{"formula": "rutile SnO2", "case": "Al–Al complex (Al_{Sn}–Al_{Sn}), charge 0, spin 1, about C1 symmetry, nucleus: Sn with 6 O at 2.06 to 2.10 Å, 3.54 Å from the atom with the most spin", "xc": "HSE06 hybrid DFT", "remark": "the isotropic part lacks core polarization", "principal ¹¹⁹Sn hyperfine value (smallest in size) [MHz]": 14.0, "principal ¹¹⁹Sn hyperfine value (middle in size) [MHz]": 15.0, "principal ¹¹⁹Sn hyperfine value (largest in size) [MHz]": 15.6}
{"formula": "monoclinic HfO2", "case": "Li–Sn complex (Li_{i}–Sn_{Hf}), charge 0, spin 1/2, about C1 symmetry, nucleus: Sn with 6 O at 2.05 to 2.45 Å and 1 Li at 2.40 Å, part of the defect and with the most spin", "xc": "HSE06 hybrid DFT", "remark": "this charge is never the stable one; the isotropic part lacks core polarization", "principal ¹¹⁹Sn hyperfine value (smallest in size) [MHz]": -24220, "principal ¹¹⁹Sn hyperfine value (middle in size) [MHz]": -24221, "principal ¹¹⁹Sn hyperfine value (largest in size) [MHz]": -24550}
{"formula": "MgO", "case": "Sn-on-Mg substitution, charge +1, spin 1/2, about Oh symmetry, nucleus: Sn with 6 O at 2.18 Å, part of the defect and with the most spin", "xc": "HSE06 hybrid DFT", "remark": "this charge is never the stable one; the isotropic part lacks core polarization", "principal ¹¹⁹Sn hyperfine value (smallest in size) [MHz]": -24734, "principal ¹¹⁹Sn hyperfine value (middle in size) [MHz]": -24734, "principal ¹¹⁹Sn hyperfine value (largest in size) [MHz]": -24734}